rev-vdW-DF2 run on Ru(CH3NC(CH3)NCH2)/Ru(10-11) finished: d_min(Ru_ads-Ru_surf) = 2.46 angstrom, shortest C-Ru distance (adsorbate C, surface Ru) = 2.13 angstrom, shortest N-Ru distance (adsorbate N, surface Ru) = 2.08 angstrom, d_max(C-N) within the adsorbate = 1.47 angstrom, C-C bond length of the adsorbed species = 1.50 angstrom, adsorbate Ru–N bond length = 2.08 angstrom